Simulation summary

Calculations on a (110)-oriented CuNi surface (Pm3̄m) (thickness t = 11.8 Å) with GGA-PBEsol yield a surface energy σ of 2.0 J m-2. With SevenNet-0 (machine-learned potential), we obtain for a (010)-oriented PdHfSi surface (Pnma) (thickness t = 7.7 Å) a surface energy σ of 1.8 J m-2. Calculations on a (112̄0)-oriented Ag surface (R3̄m) (thickness t = 8.6 Å) with SCC-DFTB (tight binding) yield a surface energy σ of 1.2 J m-2. When Ag (Fm-3m) is measured, the mean surface energy is 1.13 J/m² (solid-vapor). Calculations on a (110)-oriented SC16 GaAs surface (Pa3̄) (thickness t = 7.3 Å) with PET-OMAD-S+D3(BJ) (machine-learned potential) (remark: doubtful: the cells may differ in a second way, such as a distortion that only some of them made, so their differences needn't come from the stated change) yield a surface energy σ of 1.0 J m-2. Experiment gives GaAs (F-43m) a surface energy of 0.76 J/m² ((110) face, fracture surface energy).